First-principles data

TaIr5 (space group #65), biaxially strained by -0.75% in the (001) plane; r2SCAN+rVV10+SOC; average volume per atom 14.4 Å³ per atom
InAl2NAs2 (space group #156), biaxially strained by +1.5% in the (0001) plane; PET-OMAD-S (machine-learned potential); average volume per atom 20.5 Å³ per atom
LaGaOS2 (space group #29); DFT-PBEsol; average volume per atom 19.5 Å³ per atom
LuAu2AgGa2 (space group #164); DFT-PBEsol; average volume per atom 17.9 Å³ per atom